Calculated properties

r²SCAN+rVV10 run on CuC6O6S2F4·6H2O (space group P-1) finished: bulk modulus = 18 GPa
r2SCAN meta-GGA run on iron diboride (space group Pnma, no. 62) finished: bulk modulus = 327 GPa